Computed values

Cu (111), bare, reaction Ta(NtBu)(NMe2)3 → C10H26N4Ta* + H* (by C-H scission; Ta(NtBu)(NMe2)3 = (tert-butylimido)tris(dimethylamido)tantalum) at a full inhibitor layer of butanethiol (bound by BuSH → C4H9S* + ½ H2; 6.1 per nm²), 10 Pa gas pressure, 1.48 nm² cell; transition-state theory on rev-vdW-DF2//r2SCAN+rVV10 (remark: not checked against measurements; a surface atom is drawn up, over an unknown barrier; from a constrained structure, not a true saddle; the final products' energy is unknown; with estimated vibrations); log10 of the net rate per site in s⁻¹, ignoring competing reactions (150 °C) -45.7; log10 of the net rate per site in s⁻¹, ignoring competing reactions (250 °C) -37.9; log10 of the net rate per site in s⁻¹, ignoring competing reactions (350 °C) -32.6
methylated a-SiO2 (SiOCH model) with 2.8 Si-CH3 and 1.4 OH per nm², reaction O-H* + CoCp(CO)2 → O-Co(CO)2* + CpH (CoCp(CO)2 = dicarbonyl(cyclopentadienyl)cobalt) at a full inhibitor layer of acetic acid (bound by AcOH + OH* → C2H3O2* + H2O; 0.7 per nm²), 10 Pa gas pressure, 1.45 nm² cell; transition-state theory on r2SCAN+rVV10 (remark: not checked against measurements; one patch of a glass that a learned potential made; the slab may have a lower form; with estimated vibrations); log10 of the net rate per site in s⁻¹, ignoring competing reactions (150 °C) -22.8; log10 of the net rate per site in s⁻¹, ignoring competing reactions (250 °C) -18.6; log10 of the net rate per site in s⁻¹, ignoring competing reactions (350 °C) -15.8
amorphous Si3N4 with 4.3 NH2 and 4.3 NH per nm², carrying the product of CoCp(CO)2 → Co(C5H5)(CO)* + CO, reaction Co(C5H5)(CO)* + H2 → CoH(C5H5)(CO)* + H* (with that H on an atom that held the fragment), 10 Pa gas pressure, 1.16 nm² cell; transition-state theory on r2SCAN+rVV10 (remark: not checked against measurements; a spin crossing wasn't calculated; from a constrained structure, not a true saddle; its edge-sharing tetrahedra may be unusually reactive; its electronic state is in doubt; one patch of a glass that a learned potential made; other bonds change too; the path runs on past a lower product; the precursor's own reaction is doubtful; the product can fall back, so it assumes a further step that takes 1 s; the slab has a lower form; with estimated vibrations); log10 of the net rate per site in s⁻¹, ignoring competing reactions (150 °C) -12.2; log10 of the net rate per site in s⁻¹, ignoring competing reactions (250 °C) -11.9; log10 of the net rate per site in s⁻¹, ignoring competing reactions (350 °C) -11.7; log10 of the net rate per site in s⁻¹, ignoring competing reactions (450 °C) -11.6
W(110)-(2×1)-O (0.5 ML, threefold hollow sites), reaction HfCl4 → HfCl3* + Cl* at a full inhibitor layer of (dimethylamino)trimethylsilane (bound by SiMe3(NMe2) → SiC3H9* + C2H6N*; 1.2 per nm²), 10 Pa gas pressure, 1.70 nm² cell; transition-state theory on optB88-vdW//r2SCAN+rVV10 (remark: not checked against measurements; a higher saddle may lie on the way; no saddle was found; the product can fall back, so it assumes a further step that takes 1 s; the products lie above the transition state; with estimated vibrations); log10 of the net rate per site in s⁻¹, ignoring competing reactions (150 °C) -3.9; log10 of the net rate per site in s⁻¹, ignoring competing reactions (250 °C) -3.2; log10 of the net rate per site in s⁻¹, ignoring competing reactions (350 °C) -3.9
amorphous HfO2 with 6.7×10¹⁴ OH/cm², reaction O-H* + Hf(NMe2)4 → O-Hf(NMe2)3* + HNMe2 (Hf(NMe2)4 = tetrakis(dimethylamido)hafnium) at a full inhibitor layer of octylphosphonic acid (bound by OctPO3H2 + OH* → PC8H17O3* + H* + H2O; 5.0 per nm²), less one molecule per cell,, 10 Pa gas pressure, 1.19 nm² cell; transition-state theory on optB88-vdW//r2SCAN+rVV10 (remark: not checked against measurements; from a constrained structure, not a true saddle; one patch of a glass that a learned potential made; the final products' energy is unknown; the reference layer relaxed to a lower form; with estimated vibrations); log10 of the net rate per site in s⁻¹, ignoring competing reactions (150 °C) -62.1; log10 of the net rate per site in s⁻¹, ignoring competing reactions (250 °C) -51.3; log10 of the net rate per site in s⁻¹, ignoring competing reactions (350 °C) -43.9
clean TiN(100) surface, reaction Ru(EtCp)2 → C14H17Ru* + H* (by C-H scission, on the surface's metal atoms; Ru(EtCp)2 = bis(ethylcyclopentadienyl)ruthenium) at a full inhibitor layer of pentanenitrile (bound by BuCN → C5H8N* + ½ H2; 2.8 per nm²), less one molecule per cell,, 10 Pa gas pressure, 1.78 nm² cell; transition-state theory on r2SCAN+rVV10 (remark: not checked against measurements; assumes that the H is carried off; its electronic state is in doubt; no saddle was found; other bonds change too; the products lie above the transition state; with estimated vibrations); log10 of the net rate per site in s⁻¹, ignoring competing reactions (150 °C) -4.2; log10 of the net rate per site in s⁻¹, ignoring competing reactions (250 °C) -2.5; log10 of the net rate per site in s⁻¹, ignoring competing reactions (350 °C) -2.2
Ru (0001), bare, reaction AlHMe2 → AlHMe* + Me* (AlHMe2 = hydridodimethylaluminium), 10 Pa gas pressure, 1.01 nm² cell; transition-state theory on optB88-vdW//r2SCAN+rVV10 (remark: r2SCAN+rVV10 missed its lab check on sticking probabilities; an upper limit; no saddle was found; other bonds change too); log10 of the net rate per site in s⁻¹, ignoring competing reactions (150 °C) 4.5; log10 of the net rate per site in s⁻¹, ignoring competing reactions (250 °C) 4.5; log10 of the net rate per site in s⁻¹, ignoring competing reactions (350 °C) 4.4; log10 of the net rate per site in s⁻¹, ignoring competing reactions (450 °C) 4.4
Mo (110), bare, reaction Mo(MeCp)(CO)2(NO) → O* + C8H7MoNO2* (Mo(MeCp)(CO)2(NO) = dicarbonyl(methylcyclopentadienyl)(nitrosyl)molybdenum) at a full inhibitor layer of aniline (bound by aniline → C6H6N* + ½ H2; 2.6 per nm²), less one molecule per cell,, 10 Pa gas pressure, 1.54 nm² cell; transition-state theory on optB88-vdW//r2SCAN+rVV10 (remark: not checked against measurements; with estimated vibrations); log10 of the net rate per site in s⁻¹, ignoring competing reactions (150 °C) 4.2; log10 of the net rate per site in s⁻¹, ignoring competing reactions (250 °C) 4.2; log10 of the net rate per site in s⁻¹, ignoring competing reactions (350 °C) 4.1
Si(100)-(2×1), with one H on each dimer atom, carrying the product of MoOF4 → MoOF4* (with new covalent bonds, with further changes of bonds), reaction MoF4(μ-O)* + H2 → MoHF3(μ-O)* + HF, 1.18 nm² cell, gas at 10 Pa; transition-state theory on optB88-vdW//r2SCAN+rVV10 (remark: not checked against measurements; a higher saddle may lie on the way; other bonds change too; the precursor's own reaction is doubtful; the saddle may be that of another motion); log10 of the net rate per site in s⁻¹, ignoring competing reactions (150 °C) -4.9; log10 of the net rate per site in s⁻¹, ignoring competing reactions (250 °C) -3.0; log10 of the net rate per site in s⁻¹, ignoring competing reactions (350 °C) -1.8; log10 of the net rate per site in s⁻¹, ignoring competing reactions (450 °C) -1.0
amorphous MoO3 with 4.1 OH per nm² (a model of molybdenum's native oxide), reaction O-[C4H12NSi]* + Ru(EtCp)2 → O-Ru(EtCp)* + [C4H12NSi]EtCp (Ru(EtCp)2 = bis(ethylcyclopentadienyl)ruthenium) at a full inhibitor layer of bis(dimethylamino)dimethylsilane (bound by SiMe2(NMe2)2 + H* → SiC4H12N* + C2H7N; 2.0 per nm²), 1.46 nm² cell, gas at 10 Pa; transition-state theory on optB88-vdW//r2SCAN+rVV10 (remark: not checked against measurements; a structure isn't fully relaxed; from a constrained structure, not a true saddle; one patch of a glass that a learned potential made; with estimated vibrations); log10 of the net rate per site in s⁻¹, ignoring competing reactions (150 °C) -24.5; log10 of the net rate per site in s⁻¹, ignoring competing reactions (250 °C) -19.9; log10 of the net rate per site in s⁻¹, ignoring competing reactions (350 °C) -16.8
wurtzite CoO(0001) with 5.7 bridging OH per nm² (a model of cobalt's native oxide), reaction C2H5O* → C2H4 + OH* at a full inhibitor layer of ethanol (bound by EtOH + OH* → C2H5O* + H2O; 5.7 per nm²), 1.40 nm² cell; transition-state theory on optB88-vdW//r2SCAN+rVV10 (remark: r2SCAN+rVV10 missed its lab check on layers' densities and losses; the initial surface has a lower form; the loss may only thin the layer; the reference surface relaxed to a lower form; this method nearly closes the oxide's gap; with estimated vibrations); log10 of the net rate per site in s⁻¹, ignoring competing reactions (150 °C) -9.5; log10 of the net rate per site in s⁻¹, ignoring competing reactions (250 °C) -5.1; log10 of the net rate per site in s⁻¹, ignoring competing reactions (350 °C) -2.1; log10 of the net rate per site in s⁻¹, ignoring competing reactions (450 °C) 0.0
bare TaN(100), cubic phase, distorted, reaction Hf(NMe2)4 → C8H23HfN4* + H* (by C-H scission, on the surface's metal atoms; Hf(NMe2)4 = tetrakis(dimethylamido)hafnium) at a full inhibitor layer of bis(dimethylamino)dimethylsilane (bound by SiMe2(NMe2)2 → SiC4H12N* + C2H6N*; 1.3 per nm²), less one molecule per cell,, 10 Pa gas pressure, 1.54 nm² cell; transition-state theory on rev-vdW-DF2//r2SCAN+rVV10 (remark: not checked against measurements; its electronic state is in doubt; the ideal slab's distortion is peculiar to this cell; with estimated vibrations); log10 of the net rate per site in s⁻¹, ignoring competing reactions (150 °C) 4.1; log10 of the net rate per site in s⁻¹, ignoring competing reactions (250 °C) 4.1; log10 of the net rate per site in s⁻¹, ignoring competing reactions (350 °C) 4.0
amorphous Al2O3 with 7.2 OH per nm², reaction O-H* + MoF6 → O-MoF5* + HF at a full inhibitor layer of ethanol (bound by EtOH + OH* → C2H5O* + H2O; 5.4 per nm²), less one molecule per cell,, 1.11 nm² cell, gas at 10 Pa; transition-state theory on optB88-vdW//r2SCAN+rVV10 (remark: not checked against measurements; one patch of a glass that a learned potential made; the slab has a lower form; with estimated vibrations); log10 of the net rate per site in s⁻¹, ignoring competing reactions (250 °C) -5.2; log10 of the net rate per site in s⁻¹, ignoring competing reactions (400 °C) -4.3; log10 of the net rate per site in s⁻¹, ignoring competing reactions (550 °C) -3.6
Co (0001), bare, reaction MoCl5 → MoCl5* (between the inhibitors) at a full inhibitor layer of ethanol (bound by EtOH → C2H5O* + ½ H2; 5.4 per nm²), 10 Pa gas pressure, 1.47 nm² cell; transition-state theory on r2SCAN+rVV10 (remark: not checked against measurements; from a constrained structure, not a true saddle; the adsorbed precursor is ionized, so this holds only at about one per cell; the inhibitors move aside, over an unknown barrier; the product can fall back, so it assumes a further step that takes 1 s; the top may be a constrained point on the way into the layer; with estimated vibrations); log10 of the net rate per site in s⁻¹, ignoring competing reactions (250 °C) 4.1; log10 of the net rate per site in s⁻¹, ignoring competing reactions (400 °C) 4.0; log10 of the net rate per site in s⁻¹, ignoring competing reactions (550 °C) 1.9